With HSE06+D3, we obtain for Zn₄Se₂I₃Br [C2] a theoretical electronic band gap of 3.08 eV.

Calculations on β-CsPbBr₃ with HSE06 yield a theoretical electronic band gap of 2.38 eV.

With HSE06, we obtain for ordered LiSb₀.₅As₀.₅ [P2₁2₁2₁] a theoretical electronic band gap of 1.08 eV.

Calculations on CoP₃ skutterudite with HSE06 yield a theoretical electronic band gap of 0.19 eV. In experiments on it, the band gap is 0.43 eV (skutterudite, 298 K).

With DD-r2SCANH with spin-orbit coupling, we obtain for LiLa₂SbO₆ [C2/m] a theoretical electronic band gap of 6.65 eV.

Calculations on MgP₂O₆ [P4₃2₁2] with r2SCAN+rVV10 yield a theoretical electronic band gap of 6.17 eV.

With HSE06, we obtain for LiB₆C [Amm2] a theoretical electronic band gap of 2.07 eV.

With HSE06, we obtain for YP₁₂I₃ [P2₁/m] a theoretical electronic band gap of 0.49 eV.

With HSE06, we obtain for orthorhombic Ca₂Si a theoretical electronic band gap of 0.71 eV. In the lab, it shows a band gap of 0.9 eV (298 K, from conductivity slope or optical absorption edge, not stated which).

With r²SCAN, we obtain for GeSiO4 [Cmcm] a theoretical electronic band gap of 3.20 eV.

Calculations on LiBaRhF₆ [P312] with r²SCAN yield a theoretical electronic band gap of 2.72 eV.

Calculations on AgGaSiSe₄ [I4̄] with TASK yield a theoretical electronic band gap of 2.90 eV. In the lab, AgGaSiSe4 (orthorhombic) shows a band gap of 2.63 eV.